Computed values

According to PBEsol on r²SCAN geometries, a Pt-for-B substitution in HfB₂ (space group P6/mmm, no. 191) (remark: not checked against measurements; may not be converged with the cell's size) has a solution energy of Pt relative to bulk Pt and bulk B of 4.12 eV.
According to r2SCAN, Bi on Mo's site in Mo (space group Im-3m) (remark: not checked against measurements) has a heat of solution of Bi from bulk bismuth of 2.36 eV.
At the RPBE on r²SCAN geometries level, Nb on Ir's site in IrAl (space group Pm-3m) (remark: not checked against measurements) shows a solution energy of Nb relative to bulk Nb and bulk Ir of 2.07 eV.
According to PBEsol on rescaled r²SCAN geometries, the V_B–Cl complex in TaB₂ (space group P6/mmm, no. 191) (Cl coordination: 1 B, vacancy E_f included, Cl ref.: HCl with H₂ evolved, B ref.: pure element) (remark: not checked against measurements; the real crystal is probably full of vacancies, unlike this ideal one) has a heat of solution without zero-point correction of 9.03 eV and a dissolution energy with r2SCAN zero-point correction of 9.03 eV.
According to optB86b-vdW on r²SCAN geometries, Rh at an interstitial site in Ti₅Si₃ (space group P6₃/mcm, no. 193) (remark: not checked against measurements) has a heat of solution of Rh from bulk rhodium of 0.24 eV.
At the r²SCAN on r²SCAN+rVV10 geometries level, one triplet O2 molecule in amorphous Si₄₀O₇₀ cell representing SiOₓ at x = 1.75 (lowest-energy interstitial site of one cell, centre 3.19 Å from the nearest pristine host atom, shortest nonbonded contact O···O 3.10 Å) (remark: not checked against measurements; the glass is a bond-switching model; the search can miss sites where the gas takes an electron or reacts) shows an E(host + dissolved gas) − E(host) − E(free gas) of -0.13 eV.
According to PBEsol on rescaled r²SCAN geometries, S at an interstitial site in TiSi₂ (space group Cmcm, no. 63) (most stable configuration, S chemical potential from H₂S (reactant) and H₂ (product)) (remark: not checked against measurements) has a heat of solution without zero-point correction of 4.73 eV and a dissolution energy with r2SCAN zero-point correction of 4.67 eV.
According to PBEsol on r²SCAN geometries, an Be atom inserted into amorphous Hf₄₁Si₁₁N₄₈ (initially placed in the largest voids and relaxed, averaged over sites) (remark: not checked against measurements; a learned potential made the glass) has an insertion energy relative to bulk Be of 0.21 eV.
At the r2SCAN level, a Mn-for-Ni substitution in NiSi₂ (space group Fm-3m, no. 225) (remark: not checked against measurements) shows a solution energy of Mn relative to bulk Mn and bulk Ni of -0.26 eV.
According to DD-PBE0 on r²SCAN geometries, interstitial Au in a-SiN:H with 20 at.% H (for q = 0, averaged over cells with only the lowest-energy site of each counted) (remark: not checked against measurements; the glass is a bond-switching model; the guest binds to a flaw of the glass in some cells) has a solution energy relative to a free Au atom of -0.63 eV.
According to RPBE on r²SCAN geometries, Mn on C's site in Mo2C (space group Pbcn) (rich limits set by the pure elements or spontaneous vacancies, ignoring other compounds) (remark: not checked against measurements) has a defect formation energy of dissolved Mn, Mo-rich chemical potentials, bulk Mn reference of 3.75 eV and a defect formation energy of dissolved Mn, C-rich chemical potentials, bulk Mn reference of 4.29 eV.
According to r2SCAN, S trapped at a vacancy of C in WC (space group P-6m2) (S next to 6 W and 8 C, including the vacancy's formation, S taken from S2 gas, removed C referred to the pure element) (remark: not checked against measurements) has a heat of solution without zero-point correction of 0.22 eV and a heat of solution with zero-point correction of 0.28 eV.
At the HSE06 on r²SCAN geometries level, an extra Rh atom in amorphous SiO₂ with one OH group per six Si (for q = 0, averaged over cells with only the lowest-energy site of each counted) (remark: not checked against measurements; the glass is a bond-switching model) shows a solution energy relative to a free Rh atom of -1.46 eV.
At the PBEsol on r²SCAN geometries level, an extra Mg atom in amorphous Ta75Si25 (relaxed from the largest voids, mean over sites) (remark: not checked against measurements; a learned potential made the glass) shows an insertion energy relative to bulk Mg of 2.44 eV.
According to RPBE on r²SCAN geometries, a Pd-for-W substitution in WSi₂ (space group I4/mmm, no. 139) (chemical potentials bounded by the elemental phases or spontaneous vacancy formation, competing compounds not considered) (remark: not checked against measurements; may not be converged with the cell's size) has a defect formation energy of dissolved Pd, W-rich chemical potentials, bulk Pd reference of 1.74 eV and a defect formation energy of dissolved Pd, Si-rich chemical potentials, bulk Pd reference of 0.83 eV.
According to optB86b-vdW on r²SCAN geometries, an Au-for-Mo substitution in Mo₃Si (space group Pm-3n, no. 223) (remark: not checked against measurements) has a solution energy of Au relative to bulk Au and bulk Mo of 2.75 eV.
According to optB86b-vdW on r²SCAN geometries, Fe on Al's site in OsAl (space group Pm-3m) (rich limits set by the pure elements or spontaneous vacancies, ignoring other compounds) (remark: not checked against measurements) has a defect formation energy of dissolved Fe, Os-rich chemical potentials, bulk Fe reference of 0.24 eV and a defect formation energy of dissolved Fe, Al-rich chemical potentials, bulk Fe reference of 0.97 eV.
At the optB86b-vdW on r²SCAN geometries level, Cd on Si's site in Pd2Si (space group P-62m) (the lowest of the inequivalent sites) (remark: not checked against measurements) shows a solution energy of Cd relative to bulk Cd and bulk Si of 1.12 eV.
According to RPBE on r²SCAN geometries, a Fe-for-N substitution in Ta₄N₅ (space group I4/m, no. 87) (most stable of the symmetry-inequivalent sites) (remark: not checked against measurements) has a solution energy of Fe relative to bulk Fe and N₂ of 2.87 eV.
At the PBEsol on r²SCAN geometries level, an extra Ni atom in amorphous Y2Si2O7 (charge 0, mean over cells' lowest sites) (remark: not checked against measurements; a learned potential made the glass; the glass settled further in some cells) shows an insertion energy relative to bulk Ni of 1.95 eV and a solution energy relative to a free Ni atom of -3.51 eV.
At the PBEsol on r²SCAN geometries level, Cr on Zr's site in ZrB2 (space group P6/mmm) (rich limits set by the pure elements or spontaneous vacancies, ignoring other compounds) (remark: not checked against measurements; may not be converged with the cell's size) shows a defect formation energy of dissolved Cr, Zr-rich chemical potentials, bulk Cr reference of 3.58 eV and a defect formation energy of dissolved Cr, B-rich chemical potentials, bulk Cr reference of 0.34 eV.
At the optB86b-vdW on r²SCAN geometries level, a W-for-Al substitution in RhAl (space group Pm-3m, no. 221) (remark: not checked against measurements) shows a solution energy of W relative to bulk W and bulk Al of 3.72 eV.
According to r2SCAN, an In-for-vanadium substitution in V₂AlC (space group P6₃/mmc, no. 194) (remark: not checked against measurements) has a solution energy of In relative to bulk In and bulk V of 3.97 eV.
According to optB86b-vdW on r²SCAN geometries, an Y-for-Ru substitution in RuSi (space group Pm-3m, no. 221) (chemical potentials bounded by the elemental phases or spontaneous vacancy formation, competing compounds not considered) (remark: not checked against measurements; may not be converged with the cell's size) has a defect formation energy of dissolved Y, Ru-rich chemical potentials, bulk Y reference of 2.63 eV and a defect formation energy of dissolved Y, Si-rich chemical potentials, bulk Y reference of 2.03 eV.
At the DD-PBE0 on r²SCAN geometries level, an additional strontium atom in an amorphous SiBCN matrix containing 8% hydrogen (for q = 0, averaged over cells with only the lowest-energy site of each counted) (remark: not checked against measurements; the glass is a bond-switching model; the guest binds to a flaw of the glass in some cells; the glass settled further in some cells) shows a solution energy relative to a free Sr atom of -4.48 eV.
At the RPBE on rescaled r²SCAN geometries level, Cl trapped at a vacancy of N in Nb4N3 (space group I4/mmm) (the lowest of the inequivalent N sites, Cl next to 6 Nb and 8 N, including the vacancy's formation, Cl taken from Cl2 gas, removed N referred to the pure element) (remark: not checked against measurements) shows a heat of solution without zero-point correction of 4.02 eV and a dissolution energy with r2SCAN zero-point correction of 4.07 eV.
According to optB86b-vdW on r²SCAN geometries, interstitial W in Ni3Si (space group Pm-3m) (remark: not checked against measurements; it pushes an atom of Ni off its site) has a heat of solution of W from bulk tungsten of 4.63 eV.
According to PBEsol on r²SCAN geometries, an In-for-Al substitution in NbAl₃ (space group I4/mmm, no. 139) (lowest-energy inequivalent site, rich limits bounded by the elemental phases or spontaneous vacancy formation, competing compounds not considered) (remark: not checked against measurements) has a defect formation energy of dissolved In, Nb-rich chemical potentials, bulk In reference of 0.29 eV and a defect formation energy of dissolved In, Al-rich chemical potentials, bulk In reference of 0.86 eV.
At the PBEsol on rescaled r²SCAN geometries level, the V_Ta–O complex in Ta₅N₆ (space group P6₃/mcm, no. 193) (energetically most favorable Ta site, O adjacent to 2 Ta and 4 N, including the cost of creating the vacancy, H₂O as O source with H₂ as by-product, elemental Ta reference) (remark: not checked against measurements; the real crystal is probably full of vacancies, unlike this ideal one; a site further from the vacancy may bind it more) shows a heat of solution without zero-point correction of 4.46 eV and a dissolution energy with r2SCAN zero-point correction of 4.27 eV.
According to r²SCAN+rVV10 on r²SCAN geometries, an Rh atom inserted into amorphous La₂Si₂O₇ (charge state q = +2, electron chemical potential at midgap, average over the cells' most stable sites) (remark: not checked against measurements; a learned potential made the glass; the glass settled further in some cells) has an insertion energy relative to bulk Rh of 2.41 eV and a solution energy relative to a free Rh atom of -3.38 eV.
At the r2SCAN level, a Rh-for-Zr substitution in ZrSi₂ (space group Cmcm, no. 63) (chemical potentials bounded by the elemental phases or spontaneous vacancy formation, competing compounds not considered) (remark: not checked against measurements) shows a defect formation energy of dissolved Rh, Zr-rich chemical potentials, bulk Rh reference of 1.66 eV and a defect formation energy of dissolved Rh, Si-rich chemical potentials, bulk Rh reference of 0.08 eV.
According to PBEsol on r²SCAN geometries, an extra Y atom in amorphous fluorosilicate glass (SiOF) with 7% F (charge state q = +1, electron chemical potential at midgap, average over the cells' most stable sites) (remark: not checked against measurements; the glass is a bond-switching model) has an insertion energy relative to bulk Y of -1.15 eV and a solution energy relative to a free Y atom of -5.76 eV.